DFT results

Formula; Method; Remark; Step-edge diffusion hop rate per path along the lower side of the step at 25 °C [s⁻¹]; Step-edge diffusion hop rate per path along the lower side of the step at 100 °C [s⁻¹]; Step-edge diffusion hop rate per path along the lower side of the step at 250 °C [s⁻¹]; Step-edge diffusion hop rate per path along the lower side of the step at 400 °C [s⁻¹]
Cu/Cu(111), single adatom at an A-type step with alternating Cu and Ta edge atoms; transition-state theory on r2SCAN+rVV10; "this method missed its lab check on barriers; the added element's arrangement is assumed"; 730000; 1.6e+07; 5.5e+08; 3.9e+09
Rh/Rh(111), single adatom at an A-type step with alternating Rh and Cu edge atoms; transition-state theory on r2SCAN+rVV10 with PBEsol's prefactor; "this method missed its lab check on barriers; the slab's magnetism may be an artefact; the added element's arrangement is assumed"; 0.29; 130; 140000; 6.9e+06
a single Ir adatom at an A step (with a square microfacet), with Ti in every second site of its edge, of Ir(111); transition-state theory on r2SCAN+rVV10; "this method missed its lab check on barriers; the added element's arrangement is assumed"; 2e-12; 1.6e-07; 0.062; 78
a single Ru adatom at a B step (with a triangular microfacet) of Ru(0001); transition-state theory on PBEsol; "the same calculation in r2SCAN+rVV10 missed its lab check on barriers; functionals disagree on its spin"; 5.1; 1000; 410000; 1.2e+07
isolated Al adatom at a close-packed step edge of Mo(110); transition-state theory on PBEsol with r2SCAN+rVV10's prefactor; the same calculation in r2SCAN+rVV10 missed its lab check on barriers; 53000; 2.1e+06; 1.4e+08; 1.4e+09